| Compound | Symmetry | Case | Method | Remark | Relaxed ΔW_sep per Au atom (bulk-to-surface E_seg, negative if embrittling) [eV] | Relative change in relaxed work of separation with respect to the pure crystal [%] |
|---|---|---|---|---|---|---|
| Al | Fm-3m, #225 | decohesion at a (111) layer of gold atoms substituting for aluminum, Au areal density 3.63 nm⁻², i.e. 1 per 4 in-plane primitive cells, uncharged cell, interlayer spacing 2.30 Å at the cut | r²SCAN+rVV10 on r²SCAN geometries | the same calculation in r2SCAN missed its lab check | -0.22 | -5.9 |